{"compound": "Au interstitial in a-Pd80Si20", "system": "relaxed from the largest voids, mean over sites", "method": "r²SCAN", "remark": "not checked against measurements; a learned potential made the glass", "solution energy relative to bulk Au [eV]": 0.78}